| Compound | Space group | Case | Functional | Remark | Result |
|---|---|---|---|---|---|
| Ti4N | Cmmm | - | DFT (r2SCAN) | without LO-TO splitting | highest optical phonon frequency at Γ 589 cm^-1 |
| rock-salt TiN | Fm-3m | +2% biaxial strain in the (111) plane, other dimensions held | hybrid DFT (HSE06) | without LO-TO splitting | highest optical phonon frequency at Γ 510 cm^-1 |
| Nb4Mn | I4/m | - | DFT (PBEsol) | - | volume 16.1 Å³/atom |
| CdAl2SeTe3 | P1 | keeping the ZnAl2SeTe3 lattice | DFT (PBEsol) | - | lowest ω_opt(Γ) (< 0 if imaginary) 51.42 cm^-1 |
| NiAuBi2 | P-3m1 | keeping the NiAuSn2 lattice | DFT (LDA) | - | average DOS within approximately ±0.2 eV of the Fermi level 0.415 states/eV per atom |
| Hg4ZnSe2Te3 | R3m | -3% biaxial strain in the (11-20) plane, other dimensions held | PET-OMat-S+D3(BJ) (machine-learned potential) | - | strain energy per atom 16.42 meV atom⁻¹; mean in-plane stress σ∥ (positive = tensile) -2.428 GPa |
| As2O2Se | I4/mmm | - | MACE-MPA-0 (machine-learned potential) | without LO-TO splitting | highest optical phonon frequency at Γ 472 cm^-1 |
| Al2SiSe | I-42d | keeping the Al2SiTe lattice | hybrid DFT (HSE06) | - | computed band gap 1.95 eV |